Simulation summary

In experiments on undoped Al2Se3 (defect wurtzite, P63mc), the band gap is 3.1 eV (300 K). r²SCANh gives a neutral Se vacancy (site 2 of 3) in Al$_2$Se$_3$ (space group P3m1, #156) (45-atom supercell) a calculated max. energy gap near E$_F$ of 1.608 eV and a calculated E$_{LUMO}$ − E$_{HOMO}$ of 1.608 eV.
vdW-DF3-opt2 predicts that a neutral Se vacancy (4-fold site) in a sheet of ScSe2 (36-atom cell) has an EA of 4.5 eV.
r²SCAN+rVV10+SOC predicts that Ta$_2$MoPt$_5$ (space group Cmmm, #65) has an electronic density of states near the Fermi level (within about 0.4 eV) of 0.558 states/eV per atom.
DFT-HSE06 predicts that Mo$_3$Cr$_4$ (space group I4/mmm, #139) (remark: doubtful: it includes the strain energy of another functional's geometry) has a formation energy of 0.7 eV atom⁻¹.
DFT-PBEsol gives a (100)-oriented La$_2$SbTe$_3$ surface (space group P4/nmm, #129) (6.6 Å slab) a surface energy per unit area of 0.9 J m-2.
PBEsol+DMFT gives Sb replacing Co in cubic Laves phase NbCo$_2$ (6.25% Sb-doped) a highest long-lived on-site d-electron moment in the paramagnetic (PM) phase of 0.262 Bohr magnetons and a largest unscreened (instantaneous) d-shell local moment of 1.754 Bohr magnetons.
DFT-r2SCAN gives the (001) surface of Hf2Ta2C3 (space group C2/m) (15.9 Å film) an electronic density of states near the Fermi level (within about 0.2 eV) of 0.359 states/eV per atom.
MACE-MPA-0 (machine-learned potential) predicts that a neutral Hg-on-Cd antisite (next to 3 Se and 1 Te) in Cd$_2$HgSeTe$_2$ (space group P3m1, #156) (36-atom host supercell, chemical potentials taken from the elemental phases) has an E$_f$ of 0.8 eV.